pristine (1̄11) facet of m-HfO₂, C atom (bonded to 2 H, N and C; one of 3 alike) of intact adsorbed Hf(NEtMe)4, adsorbed at an areal density of 0.76/nm² by HSE06 ΔSCF on r2SCAN+rVV10 geometries (remark: its lab check passed, but had no case like this) -> C 1s binding energy (referenced to the vacuum level of the adsorbate-free surface, calibrated to one measured line) 290.51 eV
reaction Co(tmeda)* → Co* + tmeda* on Co/Si-terminated CoSi(100), tmeda: tetramethylethylenediamine by rev-vdW-DF2 (remark: this method puts whole depositions too far uphill) -> surface reaction energy ΔE, each adsorbate in its own cell 0.33 eV
OH-terminated α-cristobalite SiO₂(101) with 4.9 single Si-OH groups per nm², band of the skeletal bend at N bonded to two C and Hf (mixed with the Hf-N stretch of N bonded to two C and Hf; rock of CH3 bonded to N; one mode per cell) at the reacting site after the step O-H* + HfCp(NMe2)3 → O-Hf(C5H5)(NMe2)2* + HNMe2, 1.6 nm² per periodic cell by r2SCAN+rVV10 (remark: the product may have lower forms) -> relative weight of the specified vibration in the band 36 %
the reaction Co(Cp)* → Co(cyclo[CCHCHCHCH])* + H* on Si-terminated CoSi2(111) precovered with 2.0 Co(Cp) per nm², 1.49 nm² cell by harmonic transition-state theory on RPBE//rev-vdW-DF2 (remark: only an estimate, as no saddle converged) -> log10 of the forward rate constant in s⁻¹ at 200 °C -8.9, log10 of the forward rate constant in s⁻¹ at 300 °C -5.1, log10 of the forward rate constant in s⁻¹ at 400 °C -2.4, log10 k_b (s⁻¹ per site, unit coverages) at 300 °C -0.7